First-principles data

TM run on CoMoTaTi (F-43m) finished: cell volume per atom = 14.7 Å^3/atom
HSE06+D3 run on CH4N2Te (Pnma) finished: density = 2.518 g/cc, average nearest-neighbor distance = 1.189 Å, lattice parameter along the a axis = 8.286 Å, lattice constant b = 9.146 Å, lattice constant c = 5.975 Å, mean first-shell distance at the Te site = 2.097 Å
HSE06+BSE run on GaMgSiN3 (Cc), +1% biaxial strain in the (001) plane finished: n_BSE(589 nm) = 2.242
HSE06+D3(BJ) run on Lu2Br5 (P21/m), -1.5% uniaxial strain along [010] (remark: doubtful: the average over energy may be far from the value at the Fermi level itself, and can even change the other way) finished: density of electronic states g(E) within roughly 0.4 eV on either side of the Fermi level = 0.336 states/eV per atom